{"formula": "Y2O3", "sg": "R-3c", "case": "biaxial ε_∥ = -1.5%, (0001) plane", "xc": "HSE06@PBE", "calculated E_g (direct) [eV]": 6.484, "observed": "unstrained Y2O3 (Ia-3): band gap = 5.6 eV (approximate)"}
{"formula": "Zr3Si3N8", "sg": "R-3m", "xc": "WC", "calculated E_g (direct) [eV]": 1.436}
{"formula": "BaCaHfZrO6", "sg": "Pmmm", "xc": "WC", "calculated E_g (direct) [eV]": 3.432}
{"formula": "InP", "case": "ε_[110] = -0.75%, uniaxial", "xc": "HSE06@PBE", "calculated E_g (direct) [eV]": 1.312, "observed": "unstrained InP (zincblende, F-43m): band gap = 1.42 eV (0 K)"}